Experiment gives unstrained TiSrO3 (Pm-3m) a band gap of 3.2 eV (bulk). Within DFT-LDA, TiSrO3 (space group Pm-3m, no. 221) (on the lattice of SrHfO3) is found to have a calculated band gap of 1.54 eV.
ZnCu6 (space group R-3m, no. 166) (+3% biaxial strain in the (0001) plane) was studied in PET-OMat-S (machine-learned potential), where its volume equals 12.6 Å³/atom.